Simulation summary

## Ti2TaZn6 (space group P6/mmm)
GGA-PBEsol results
bulk modulus: 134 GPa

## WMo3(110) slab (space group Fm-3m, No. 225), 6.7 Å film
r²SCAN+SOC results
remark: doubtful: it includes the strain energy of another functional's geometry
surface energy: 3.26 J/m²

## La6CO5(010) slab (space group C2/m, No. 12), 16.4 Å film
r²SCAN+D3(BJ)-ATM results
work function: 2.65 eV

## Li2SrSe2 (space group P-3m1, No. 164), neutral Sr vacancy, 30-atom cell
GGA-PBEsol results
remark: doubtful: the moment doesn't fit the electron count, so bands are partly filled on this k-mesh
net spin moment of the cell: 0.530 μB
largest spin moment on one atom: 0.042 μB

## RhBiS2 (space group R-3m, No. 166), neutral S on the Rh site, 28-atom cell
r²SCAN+SOC results
density of states within about 0.4 eV of the Fermi level: 0.239 states/eV per atom

## RaB2PbO6 (space group R-3), neutral B vacancy, 30-atom cell
r2SCAN meta-GGA results
net spin moment of the cell: 3 μB
largest spin moment on one atom: 0.976 μB

## La2Pd3Zn4Al (space group P-4m2, No. 115)
HSE06 hybrid DFT results
density of states within about 0.4 eV of the Fermi level: 0.465 states/eV per atom

## Y5NiSe4(110) slab (space group I4/m, No. 87), 12.6 Å film
r2SCAN meta-GGA results
surface energy: 0.75 J/m²

## GdNbO4(101) slab (space group I41/a, No. 88), 9.4 Å film
GGA-PBEsol results
surface energy: 1.05 J/m²

## Cd2Hg2SSe3 (space group Pm, No. 6), Te at the S position, 1 in 4
PET-OMAD-S (machine-learned potential) results
substitution energy: 0.42 eV

## InAl3P2As2 (space group P1, No. 1), neutral P on the Al site (site 3 of 3), 32-atom cell
GGA-PBEsol results
mean outward shift of the defect site's first shell of neighbours: 0.052 Å
largest shift of a host atom: 0.105 Å

## HfCuZn(10-10) slab (space group P-62m, No. 189), 17.5 Å film
vdW-DF3-opt2 results
density of states within about 0.2 eV of the Fermi level: 0.777 states/eV per atom

## CaPt2O4 (space group P42/mmc), neutral Pt vacancy, 28-atom cell, from the pure elements
HSE06 hybrid DFT results
remark: doubtful: it includes the strain energy of another functional's geometry
formation energy: 4.21 eV

## AlBN2(010) slab (space group Pc, No. 7), 16.9 Å film
DFT-LDA results
remark: doubtful: it includes the strain energy of another functional's geometry
surface energy: 2.72 J/m²

## CsCl-type RuSi
r2SCAN meta-GGA results
density of states within about 0.4 eV of the Fermi level: 0.136 states/eV per atom

## V16AlIn (space group C2/m, No. 12)
PET-MAD-S 1.6 (machine-learned potential) results
shear modulus (Hill average): 41.82 GPa
Young's modulus (Hill average): 114.6 GPa
highest zone-centre vibration of the computed cell: 316.5 cm⁻¹
energy of mixing from V8Al and V8In in the I4/mmm structure: 1.361 meV/atom
Poisson's ratio (Hill average): 0.370
longitudinal speed of sound in a polycrystal: 5.678 km/s